| crystal | system | functional | remark | solution energy (taking up hexagonal Nd2O3 and giving off monoclinic HfO2) [eV per Nd] | E<sub>vac</sub> offset change vs. undoped film (dopant-side face − far face) [eV] |
|---|---|---|---|---|---|
| T-phase (P42/nmc) HfO<sub>2</sub> (101) film with 6 layers of metal ions and vacuum on both sides | Miller indices based on a 3.6 × 3.6 × 5.2 Å unit cell, unpassivated, 2 Nd_Hf + 1 V_O per 45 Å² cell, Nd in the first subsurface cation layer | r2SCAN on r2SCAN+rVV10 geometries | not checked against measurements; the doped film is only metastable | -0.582 | -1.35 |